Simulation summary

r²SCAN on r²SCAN+rVV10 geometries run on a-SiCN:H with 39 at.% H (modeled as Si36N22C28H54), reaction Si-H + NH3 → Si-NH2 + H2 of one molecule with one Si-H bond, one typical 1.49 Å Si–H bond, bonded neighbours: 1 H and 3 C for the target Si, 1 Si for the outgoing H (remark: the same calculation in r2SCAN+rVV10 missed its lab check on reaction energies; the glass is a bond-switching model) finished: E_products − E_reactants (free molecule and empty glass as reactants, byproduct removed to the gas phase) = -0.33 eV
transition-state theory on ωB97M(2)//PBE0-D3(BJ) run on gas-phase reaction SiEtCl3 → SiHCl3 + C2H4 (remark: not checked against measurements) finished: log10 k∞ (s⁻¹) at 200 °C = -27.3, log10 k∞ (s⁻¹) at 300 °C = -20.3, log10 k∞ (s⁻¹) at 400 °C = -15.4
r²SCAN on HSE06 geometries run on diamond cubic Si (Fd-3m), vacancy of Si next to interstitial F, charge 0, spin 1/2, about Cs symmetry, nucleus: Si with 4 Si at 2.35 to 2.36 Å, 3.74 Å from the atom with the most spin, mean of 2 alike finished: spin density integrated over the atom's Voronoi cell = 0.033 electrons
transition-state theory on r²SCAN+rVV10 run on amorphous HfO2 surface with an OH density of 6.7 nm⁻², reaction O-H* + Ru(EtCp)2 → O-Ru(EtCp)* + EtCpH (Ru(EtCp)2 = bis(ethylcyclopentadienyl)ruthenium) at a full inhibitor layer of ethanol (bound by EtOH + OH* → C2H5O* + H2O; 5.9 per nm²), surface cell area 1.19 nm², p = 10 Pa (remark: not checked against measurements; from a constrained structure, not a true saddle; one patch of a glass that a learned potential made; the final products' energy is unknown; with estimated vibrations) finished: log10 of net reaction events per site per second at 150 °C, disregarding competing reactions = -74.4, log10 of net reaction events per site per second at 250 °C, disregarding competing reactions = -60.5, log10 of net reaction events per site per second at 350 °C, disregarding competing reactions = -51.1
HSE06 on r²SCAN geometries run on amorphous In-Ga-Zn oxide (In:Ga:Zn = 2:2:1), Zn atom (bonded to 4 O; 2.22 Å from the defect) at interstitial H (charge -1; as a hydroxyl; nearest metals Zn at 2.2 Å, In at 2.5 Å, In at 2.6 Å, Ga at 2.7 Å and Zn at 2.7 Å) (remark: such values missed their lab check; a learned potential made the glass; metals trap two of the electrons, and in HSE06 such forms are almost never as stable as charge +1; includes a lasting rearrangement of the glass) finished: C_Q (e²qQ/h) of ⁶⁷Zn = -23.7 MHz
transition-state theory on r²SCAN+rVV10 run on bare Mo(110), reaction InMe3 → InMe2* + Me* (InMe3 = trimethylindium) at a full inhibitor layer of (dimethylamino)trimethylsilane (bound by SiMe3(NMe2) → SiC5H14N* + ½ H2; 2.0 per nm²), 1.54 nm² cell, gas at 10 Pa (remark: not checked against measurements; from a constrained structure, not a true saddle; other bonds change too; the inhibitors move aside, over an unknown barrier; the top may be a constrained point on the way into the layer; with estimated vibrations) finished: log10 of the backward rate constant (s⁻¹) at 250 °C = -8.2
r²SCAN+rVV10//rev-vdW-DF2 run on the reaction SiHCl3* → SiHCl2* + Cl* on Si-terminated C54-TiSi2(111) (remark: not checked against measurements; an adsorbed state has a lower form, perhaps behind a barrier; a pose with a barely broken bond is lower) finished: reaction energy with each species adsorbed separately = -0.43 eV
rev-vdW-DF2 run on the reaction CH3C(CH3)NC(CH3)NC(CH2)CH2* + O* → CH3C(CH2)NC(CH3)NC(CH2)CH2* + OH* on Cu(111) finished: r(C···H) of the scissile bond in the transition structure = 1.25 angstrom, H-O bond length in the transition state (forming bond) = 1.40 angstrom, rigid-slab imaginary frequency at the first-order saddle point, given as a positive number = 707 1/cm, q_ads(TS), net Bader charge = -1.25 e, zero-point energy correction to the forward activation energy = -0.12 eV
RPBE run on Σ19 (532)[-111] symmetrical tilt grain boundary in body-centered cubic tantalum (remark: not checked against measurements; may depend on the cell's size) finished: work of separation = 4.03 J m⁻²
r2SCAN run on SrNiGe (Pnma), r2SCAN structure, axes b < a < c finished: specific Sharvin conductance, (111) plane = 0.299 ×10¹⁵ S/m²
r²SCAN+rVV10 on rescaled rev-vdW-DF2 geometries run on chlorine incorporated at one Sc lattice site 2.6 Å beneath the ScSi(010) surface (Sc-terminated), axes c < a < b, Cl relaxes off the site (remark: the same calculation in rev-vdW-DF2 missed its lab check on pure metals; run without spin, though it may be magnetic; a whole plane shifted sideways, so it may depend on the slab's size; reference state: metastable, as a structure with a displaced host atom lies over 1 eV lower) finished: E_seg (vs. equivalent site 4.8 Å deep, negative when this site is preferred) = 0.01 eV
transition-state theory on ωB97M-V//r²SCAN+rVV10 run on amorphous Al2O3 surface with an OH density of 7.2 nm⁻², reaction [C2H5O]* + Mo(NtBu)2(NMe2)2 → NMe2* + [C2H5O]Mo(NtBu)2(NMe2) (Mo(NtBu)2(NMe2)2 = bis(tert-butylimido)bis(dimethylamido)molybdenum) at a full inhibitor layer of ethanol (bound by EtOH + OH* → C2H5O* + H2O; 5.4 per nm²), surface cell area 1.11 nm², p = 10 Pa (remark: not checked against measurements; crowded by its periodic images; from a constrained structure, not a true saddle; one patch of a glass that a learned potential made; the constraint may raise the top; the products lie above the transition state; the slab has a lower form; with estimated vibrations) finished: Arrhenius Ea of the reaction from the adsorbed state at 250 °C = 1.75 eV, log10 of the rate constant from the adsorbed state in s⁻¹ at 250 °C = -6.7
PBEsol run on W cluster of 6 atoms on θ-TaN(0001) with the next N layer fully replaced by NH (remark: an idealized termination; the same calculation in r2SCAN+rVV10 missed its lab check; reactions weren't searched for, so a lower one may exist) finished: energy difference E(surface bonds broken) − E(lowest intact form) = -3.11 eV
optB88-vdW//rev-vdW-DF2 run on Si-terminated IrSi(011) slab (axes b < a < c) carrying adsorbed CH3CCH (remark: the same calculation in rev-vdW-DF2 missed its lab check on binding energies) finished: ΔG of adsorption at 200 °C and a pressure of 10 Pa, harmonic adsorbate model = -0.61 eV, ΔG of adsorption at 300 °C and a pressure of 10 Pa, harmonic adsorbate model = -0.33 eV, ΔG of adsorption at 400 °C and a pressure of 10 Pa, harmonic adsorbate model = -0.06 eV
r²SCAN+rVV10 run on organosilicate glass (SiCOH) with CH3/Si = 1 (Si22C22O33H66 model), one NH3 molecule, transition-state geometry, bottleneck of one simulation cell, centered 1.61 Å from the nearest atom of the unperturbed host, shortest guest–host contact 1.97 Å (H···H) (remark: the glass is a bond-switching model; one of the path's saddles is unconfirmed, so the barrier may be too low; a lower path may be missing; the top is approximate, as no saddle converged) finished: largest harmonic wavenumber of the guest species with the host immobilized = 3590 1/cm, harmonic wavenumber ν̃ of the 2nd highest guest mode in a rigid glass matrix = 3550 1/cm, harmonic wavenumber ν̃ of the 3rd highest guest mode in a rigid glass matrix = 3450 1/cm, 4th highest harmonic frequency of the guest (host atoms fixed) = 1650 1/cm, 5th highest harmonic frequency of the guest (host atoms fixed) = 1640 1/cm, 6th highest harmonic frequency of the guest (host atoms fixed) = 1100 1/cm
HSE06-D3//r²SCAN+rVV10 run on SiCl4/GaP(110), clean surface, coverage 0.80 per nm², reacted: split into SiCl3 (on P) and Cl (on Ga), 1 Si-Cl bond opened (remark: the same calculation in r2SCAN+rVV10 missed its lab check; other products may be lower) finished: adsorption energy with surface reaction, referenced to the gas-phase molecule (exothermic negative) = -1.78 eV